First-principles data

Ta₄ZrC₅ (space group #139), neutral tantalum vacancy defect (site 1 of 2), calculated in a cell of 50 atoms by DFT (PBEsol) => density of electronic states g(E) within roughly 0.4 eV on either side of the Fermi level 0.274 states/eV per atom
alpha-Ga₂O₃ (space group #167), beryllium incorporated on the gallium sublattice, 1 in every 16 substituted by rev-vdW-DF2+U => total magnetic moment per cell 0.999 μB, maximum atom-resolved spin moment 0.160 μB
CuAg₃ (space group #129), (100) surface plane, 4.3 Å thick film by DFT (PBEsol) => density of electronic states g(E) within roughly 0.2 eV on either side of the Fermi level 0.287 states/eV per atom
NbV2Mo (space group P4/mmm), (110) surface, 4.3 Å film by HSE12 => calculated band-gap energy 0.00 eV